Calculated properties

Crystal; Space group; Method; Remark; Result
Li2AgBiS4 (lithium silver bismuth sulfide); I-42m; r2SCAN+D4; without LO-TO splitting; highest Γ-point phonon frequency 401 cm^-1
intermetallic Hf4RhAu; P4/mmm; DFT-PBEsol; -; near-Fermi-level density of states (DOS, window half-width ≈ 0.4 eV) 0.614 states/eV per atom